Computed values

According to DFT (PBEsol), NaRhSe<sub>2</sub> [P-3m1] (remark: doubtful) has a total (electronic + ionic) dielectric constant of 17.